Calculated properties

Pb_In (site 2 of 4) in In4AlAs3Sb2 (P1) (site fraction 1/12) was studied in HSE06 hybrid DFT (remark: doubtful), where its energy of substitution equals 1.38 eV. A nanosheet of arsenic selenide was studied in HSE06 hybrid DFT, where its electron affinity equals 4.31 eV. Within r2SCAN meta-GGA, the (110) surface of CaMg4La5 (P4/mmm) (8.3 Å film) is found to have a mean nearest-neighbor separation of 3.398 Å, a vertical distance between the film's topmost and bottommost nuclei of 6.020 Å and a shortest interatomic distance of 3.261 Å. Within r2SCAN meta-GGA, the (100) face of Pt2AgGa2 (P4/mbm) (3.7 Å thick layer) is found to have a vacuum work function of 4.84 eV. Ta_Ti (site 3 of 5) in Ti5Pd2NiSi8 (Pm) (20% Ta-doped) was studied in DFT-LDA, where its density of states within about 0.4 eV of the Fermi energy equals 0.501 states/eV per atom. A nanosheet of InSiS3 was studied in HSE12, where its ionisation energy equals 6.89 eV. Within r2SCAN meta-GGA, the (010) face of NiSn2 (Pnma) (8.0 Å thick layer) is found to have a mean nearest-neighbor separation of 2.539 Å, a vertical distance between the film's topmost and bottommost nuclei of 6.537 Å and a shortest interatomic distance of 2.501 Å. Co2Pt6Ni (Fmmm) was studied in MACE-MPA-0 (machine-learned potential), where its softest optical mode frequency at q = 0 (negative if unstable) equals 87.98 1/cm. Within DFT (PBEsol), the (10-10) face of MgPd3Cu2 (P-3m1) (3.7 Å thick layer) (remark: doubtful) is found to have a density of states within about 0.2 eV of the Fermi energy of 0.413 states/eV per atom. Within HSE06 hybrid DFT, Si_P in potassium difluorophosphate (Pnma) (site fraction 1/4) is found to have a calculated maximum bandgap in the neighbourhood of the Fermi energy of 4.118 eV, a calculated energy separation between the highest filled and lowest empty states of 2.699 eV, a total spin magnetic moment of the cell of 1 Bohr magnetons and a maximum local spin moment of 0.420 Bohr magnetons. The (0001) face of Ag3Te (P6_3/mmc) (9.5 Å thick layer) was studied in HISS, where its vacuum work function equals 4.17 eV. Within PBEsol+D3(BJ), Rb4CdP2 (R-3m) is found to have a bulk modulus K of 21 GPa.